First-principles data

## orthorhombic BaCu2HfSe4(001) surface (space group I222), thickness t = 4.2 Å
r2SCAN meta-GGA results
surface energy: 0.24 J/m2

## tetragonal TiV3(001) surface (space group P4/nmm), thickness t = 12.5 Å
MEAM (force field) results
surface energy: 2.89 J/m2

## tetragonal La2NiAl4Ge2(100) surface (space group I4/mmm), thickness t = 4.2 Å
r2SCAN meta-GGA results
surface energy: 1.16 J/m2

## BaGa2Si2 (space group Cmcm), (100) surface, 8.5 Å film
r2SCAN+SOC results
remark: doubtful: it includes the strain energy of another functional's geometry
surface energy: 0.76 J/m2

## hexagonal YPd2Sb(11-20) surface (space group P63/mmc), thickness t = 11.3 Å
HSE03 results
remark: doubtful: it includes the strain energy of another functional's geometry
surface energy: 1.14 J/m2

## tetragonal TiIrCoGe(100) surface (space group I-4m2), thickness t = 9.6 Å
r2SCAN+rVV10 results
surface energy: 2.67 J/m2

## SrSb2 (space group P21/m), (010) surface, 10.8 Å film
PET-MAD-S 1.6 (machine-learned potential) results
surface energy: 0.62 J/m2

## SrTiF6 (space group R-3m), (11-20) surface, 14.3 Å film
DFT (PBEsol) results
remark: doubtful: this method may have relaxed the cell to another structure than the given one
surface energy: 0.11 J/m2

## Mg5ZnO6 (space group P-4m2), (110) surface, 11.9 Å film
DFT (PBEsol) results
surface energy: 1.04 J/m2

## tetragonal V4MnAl(110) surface (space group P4/mmm), thickness t = 6.3 Å
r2SCAN meta-GGA results
remark: doubtful
surface energy: 2.09 J/m2

## Zr5Ti4Ir4 (space group I4/m), (101) surface, 4.0 Å film
r2SCAN meta-GGA results
surface energy: 2.00 J/m2

## tetragonal MgNiP(100) surface (space group P4/nmm), thickness t = 5.6 Å
DFT (PBEsol) results
surface energy: 1.25 J/m2

## rhombohedral Ti2RhC(11-20) surface (space group R-3m), thickness t = 4.4 Å
HSE12 results
remark: doubtful: it includes the strain energy of another functional's geometry
surface energy: 2.74 J/m2

## RbHgBiBr6 (space group P312), (11-20) surface, 11.0 Å film
r2SCAN+SOC results
remark: doubtful: it includes the strain energy of another functional's geometry
surface energy: 0.09 J/m2

## rhombohedral SnSi8C(11-20) surface (space group R3m), thickness t = 5.6 Å
HISS results
remark: doubtful: it includes the strain energy of another functional's geometry
surface energy: 1.00 J/m2

## cubic VMn2Co(110) surface (space group Fm-3m), thickness t = 4.0 Å
DFT-LDA results
remark: doubtful: it includes the strain energy of another functional's geometry
surface energy: 3.24 J/m2

## V9Mo2 (space group C2/m), (110) surface, 7.9 Å film
DFT (PBEsol) results
surface energy: 3.05 J/m2

## tetragonal Rb2HgGeSe4(100) surface (space group I-4), thickness t = 11.6 Å
r2SCAN+SOC results
remark: doubtful: it includes the strain energy of another functional's geometry
surface energy: 0.18 J/m2

## cubic TaMo3(110) surface (space group Fm-3m), thickness t = 6.7 Å
EAM (force field) results
surface energy: 2.21 J/m2

## cubic TiPdZnAl(110) surface (space group F-43m), thickness t = 4.4 Å
PET-OMAD-S (machine-learned potential) results
surface energy: 1.56 J/m2

## monoclinic Rb2CdZn2O4(110) surface (space group C2/m), thickness t = 6.5 Å
MACE-MPA-0 (machine-learned potential) results
surface energy: 0.41 J/m2

## monoclinic LaTl5Te4(110) surface (space group C2/m), thickness t = 8.9 Å
HSE12 results
remark: doubtful: it includes the strain energy of another functional's geometry
surface energy: 0.26 J/m2

## inverse Heusler Fe2CoSi(110) surface, thickness t = 5.9 Å
DFT (PBEsol) results
surface energy: 2.58 J/m2

## cubic VMnFeAl(110) surface (space group F-43m), thickness t = 6.0 Å
PET-OMat-S (machine-learned potential) results
surface energy: 2.44 J/m2

## orthorhombic La3PSe2(001) surface (space group Immm), thickness t = 12.8 Å
HSEsol results
remark: doubtful: it includes the strain energy of another functional's geometry
surface energy: 0.83 J/m2

## hexagonal Ti4C2SSe(11-20) surface (space group P-6m2), thickness t = 6.4 Å
HSE06 hybrid DFT results
remark: doubtful: it includes the strain energy of another functional's geometry
surface energy: 2.19 J/m2

## orthorhombic distrontium silicate(001) surface (space group Fddd), thickness t = 16.1 Å
HISS results
remark: doubtful: it includes the strain energy of another functional's geometry
surface energy: 0.78 J/m2

## rhombohedral Ba2PdSe(11-20) surface (space group R-3m), thickness t = 9.1 Å
DFT-LDA results
remark: doubtful: it includes the strain energy of another functional's geometry
surface energy: 0.64 J/m2

## monoclinic Ni3Si4(010) surface (space group C2/m), thickness t = 5.4 Å
r2SCAN meta-GGA results
surface energy: 1.85 J/m2

## PtIn2 (space group I4/mcm), (101) surface, 10.6 Å film
PET-OMat-S (machine-learned potential) results
surface energy: 0.61 J/m2

## Ag2AuVS4 (space group I-42m), (100) surface, 5.5 Å film
DFT (PBEsol) results
surface energy: 0.26 J/m2

## orthorhombic diiron phosphide(001) surface (space group Pnma), thickness t = 12.9 Å
rMS-RPBEl results
remark: doubtful: it includes the strain energy of another functional's geometry
surface energy: 1.78 J/m2